First-principles data

With DD-r2SCAN, we obtain for a vanadium dopant on a silicon site in 4H-SiC (energetically preferred configuration in each charge state) (remark: not checked against measurements) a lowest eigenvalue of the elastic dipole tensor in charge state +1, with the Fermi level at the VBM (positive for lattice expansion) of -0.5 eV, an elastic dipole tensor, middle principal component, q = +1, EF at VBM, positive if the defect expands the lattice of 4.7 eV and a largest elastic dipole eigenvalue at charge +1, Fermi energy at the valence-band maximum (positive if the lattice expands) of 4.7 eV.

With HSE, we obtain for an argon interstitial in c-BN (most stable configuration on the diffusion path) (remark: a rival form or path lies close; not checked against measurements) a lowest principal value of the force dipole tensor at defect charge q = 0 (positive when it dilates the crystal) of 19.6 eV, a middle principal value of the elastic dipole tensor Pij at q = 0 (positive = expands the crystal) of 19.6 eV and a largest eigenvalue of the defect force-dipole tensor at charge 0 (positive when the defect expands the lattice) of 104.5 eV.

With r²SCAN, we obtain for a silicon dopant on a zirconium site neighboring a tantalum dopant on a zirconium site in baddeleyite (ZrO2) (energetically preferred configuration in each charge state) (remark: not checked against measurements) a lowest eigenvalue of the elastic dipole tensor in charge state +1, with the Fermi level at the VBM (positive for lattice expansion) of -21.2 eV, an elastic dipole tensor, middle principal component, q = +1, EF at VBM, positive if the defect expands the lattice of -3.5 eV and a largest elastic dipole eigenvalue at charge +1, Fermi energy at the valence-band maximum (positive if the lattice expands) of -0.8 eV.

Calculations on In on Hf's site next to S on O's site in monoclinic HfO2 [P21/c] (in its lowest form at each charge) with DD-r2SCAN (remark: not checked against measurements) yield a lowest eigenvalue of the elastic dipole tensor in charge state +1, with the Fermi level at the VBM (positive for lattice expansion) of 6.5 eV, an elastic dipole tensor, middle principal component, q = +1, EF at VBM, positive if the defect expands the lattice of 15.9 eV and a largest elastic dipole eigenvalue at charge +1, Fermi energy at the valence-band maximum (positive if the lattice expands) of 20.5 eV.

Calculations on a hafnium dopant on an aluminum site neighboring a zirconium dopant on an aluminum site in wurtzite AlN [P63mc, No. 186] (energetically preferred configuration in each charge state) with r²SCAN (remark: not checked against measurements) yield a lowest eigenvalue of the elastic dipole tensor in charge state -1, with the Fermi level at the VBM (positive for lattice expansion) of 7.3 eV, an elastic dipole tensor, middle principal component, q = -1, EF at VBM, positive if the defect expands the lattice of 32.9 eV and a largest elastic dipole eigenvalue at charge -1, Fermi energy at the valence-band maximum (positive if the lattice expands) of 36.6 eV.

With r²SCAN, we obtain for an oxygen dopant on an arsenic site neighboring a missing aluminum atom in zinc-blende AlAs [F-43m, No. 216] (energetically preferred configuration in each charge state) (remark: not checked against measurements) a lowest eigenvalue of the elastic dipole tensor in charge state -1, with the Fermi level at the VBM (positive for lattice expansion) of -22.3 eV, an elastic dipole tensor, middle principal component, q = -1, EF at VBM, positive if the defect expands the lattice of -16.9 eV and a largest elastic dipole eigenvalue at charge -1, Fermi energy at the valence-band maximum (positive if the lattice expands) of -6.8 eV.

With r²SCAN, we obtain for nitrogen on the oxygen site neighboring a hydrogen interstitial in sinoite (Si2N2O) (energetically preferred configuration in each charge state) (remark: the pair may not be bound; not checked against measurements) a lowest eigenvalue of the elastic dipole tensor in charge state -2, with the Fermi level at the VBM (positive for lattice expansion) of 5.1 eV, an elastic dipole tensor, middle principal component, q = -2, EF at VBM, positive if the defect expands the lattice of 8.4 eV and a largest elastic dipole eigenvalue at charge -2, Fermi energy at the valence-band maximum (positive if the lattice expands) of 21.8 eV.

With DD-r2SCAN, we obtain for Ga on Al's site next to La on Al's site in α-Al2O3 [R-3c] (in its lowest form at each charge) (remark: not checked against measurements) a lowest principal value of the force dipole tensor at defect charge q = 0 (positive when it dilates the crystal) of 23.4 eV, a middle principal value of the elastic dipole tensor Pij at q = 0 (positive = expands the crystal) of 42.4 eV and a largest eigenvalue of the defect force-dipole tensor at charge 0 (positive when the defect expands the lattice) of 42.9 eV.

Calculations on an aluminum dopant on an indium site neighboring a tungsten dopant on an indium site in bixbyite In2O3 (energetically preferred configuration in each charge state) with r²SCAN (remark: not checked against measurements) yield a lowest eigenvalue of the elastic dipole tensor in charge state +3, with the Fermi level at the VBM (positive for lattice expansion) of -11.4 eV, an elastic dipole tensor, middle principal component, q = +3, EF at VBM, positive if the defect expands the lattice of -10.5 eV and a largest elastic dipole eigenvalue at charge +3, Fermi energy at the valence-band maximum (positive if the lattice expands) of -9.7 eV.

With DD-r2SCAN, we obtain for Si on Ge's site next to interstitial H in diamond-cubic Ge [Fd-3m] (in its lowest form at each charge) a lowest eigenvalue of the elastic dipole tensor in charge state +1, with the Fermi level at the VBM (positive for lattice expansion) of 2.8 eV, an elastic dipole tensor, middle principal component, q = +1, EF at VBM, positive if the defect expands the lattice of 2.8 eV and a largest elastic dipole eigenvalue at charge +1, Fermi energy at the valence-band maximum (positive if the lattice expands) of 7.3 eV.

Calculations on an iron dopant on a gallium site neighboring a phosphorus dopant on a nitrogen site in wurtzite GaN (energetically preferred configuration in each charge state) with DD-r2SCAN (remark: not checked against measurements) yield a lowest principal value of the force dipole tensor at defect charge q = 0 (positive when it dilates the crystal) of 17.5 eV, a middle principal value of the elastic dipole tensor Pij at q = 0 (positive = expands the crystal) of 20.0 eV and a largest eigenvalue of the defect force-dipole tensor at charge 0 (positive when the defect expands the lattice) of 20.0 eV.

Calculations on the chromium–vacancy pair in fcc Ag (most stable configuration on the diffusion path) with r²SCAN (remark: a rival form or path lies close; the same calculation in PBEsol missed its lab check) yield an algebraically smallest eigenvalue of Pij, the elastic dipole tensor (positive if the crystal expands) of -4.1 eV, an intermediate eigenvalue of the elastic dipole tensor (positive for lattice expansion) of -4.0 eV and a largest principal value of the elastic dipole tensor (positive for lattice expansion) of -4.0 eV.

With HSE, we obtain for interstitial In in α-quartz GeO2 [P3121] (in the lowest form on its migration path) (remark: a rival form or path lies close; not checked against measurements) a lowest eigenvalue of the elastic dipole tensor in charge state +3, with the Fermi level at the VBM (positive for lattice expansion) of -3.7 eV, an elastic dipole tensor, middle principal component, q = +3, EF at VBM, positive if the defect expands the lattice of 1.3 eV and a largest elastic dipole eigenvalue at charge +3, Fermi energy at the valence-band maximum (positive if the lattice expands) of 4.1 eV.

Calculations on interstitial N in cubic BAs [F-43m] (in the lowest form on its migration path) with GGA-PBEsol (remark: not checked against measurements) yield a lowest eigenvalue of the elastic dipole tensor in charge state +1, with the Fermi level at the VBM (positive for lattice expansion) of 2.7 eV, an elastic dipole tensor, middle principal component, q = +1, EF at VBM, positive if the defect expands the lattice of 8.3 eV and a largest elastic dipole eigenvalue at charge +1, Fermi energy at the valence-band maximum (positive if the lattice expands) of 22.4 eV.

Calculations on F on O's site next to a vacancy of Al in rhombohedral LaAlO3 [R-3c] (in its lowest form at each charge) with r²SCAN (remark: rough, as the host's stress is far from linear; not checked against measurements) yield a lowest eigenvalue of the elastic dipole tensor in charge state -2, with the Fermi level at the VBM (positive for lattice expansion) of 6.4 eV, an elastic dipole tensor, middle principal component, q = -2, EF at VBM, positive if the defect expands the lattice of 8.6 eV and a largest elastic dipole eigenvalue at charge -2, Fermi energy at the valence-band maximum (positive if the lattice expands) of 9.9 eV.

Calculations on a zirconium interstitial in cassiterite (SnO2) (most stable configuration on the diffusion path) with HSE (remark: not checked against measurements) yield a lowest eigenvalue of the elastic dipole tensor in charge state +4, with the Fermi level at the VBM (positive for lattice expansion) of 15.8 eV, an elastic dipole tensor, middle principal component, q = +4, EF at VBM, positive if the defect expands the lattice of 19.8 eV and a largest elastic dipole eigenvalue at charge +4, Fermi energy at the valence-band maximum (positive if the lattice expands) of 30.6 eV.